Calculated properties

Compound & Space group & Case & Functional & Remark & Energy relative to the P-43m order [meV/atom] \\
\hline
NbAu3Te4 & P-42m, No. 111 & - & B3PW91 & doubtful: it includes the strain energy of another functional's geometry & 201.6 \\
Zn3HgS4 & P-43m, No. 215 & P-42m configuration & PET-OMAD-S (machine-learned potential) & - & 0.000 \\